Calculated properties

WC run on tetragonal Pt₈Ir (I4/mmm) finished: density of states within about 0.2 eV of the Fermi level = 1.805 states/eV per atom
PBEsol run on rhombohedral CuPt₂ (R3̄m), (101̄1)-oriented surface, 11.6-Å-thick slab finished: density of states within about 0.2 eV of the Fermi level = 1.095 states/eV per atom
HSE12s run on Ni₈Pt₂Fe, (100) thin film, ~12 Å thick, indexed on the ordered crystal's axes finished: density of states within about 0.2 eV of the Fermi level = 0.193 states/eV per atom, spin polarisation near the Fermi level = 18.22 %, largest spin moment on one atom = 3.400 μB
PBEsol run on tetragonal AlCo₈ (I4/mmm), (001)-oriented surface, 3.5-Å-thick slab finished: density of states within about 0.2 eV of the Fermi level = 1.190 states/eV per atom, largest spin moment on one atom = 1.734 μB
HSE06 run on tetragonal ScSrP (P4/nmm), (100)-oriented surface, 16.6-Å-thick slab finished: density of states within about 0.2 eV of the Fermi level = 0.531 states/eV per atom
r²SCAN run on rhombohedral Zn₂AgSc₄Mg (R3̄m), (112̄0)-oriented surface, 7.2-Å-thick slab finished: density of states within about 0.2 eV of the Fermi level = 1.089 states/eV per atom
PBEsol+D3(BJ) run on Ca2Mg4Zn (R-3m), (0001) surface, 22.2 Å film finished: density of states within about 0.2 eV of the Fermi level = 0.604 states/eV per atom
HSE06 run on La3RhPt2Sn3 (P-62m), (10-10) surface, 13.1 Å film finished: density of states within about 0.2 eV of the Fermi level = 0.317 states/eV per atom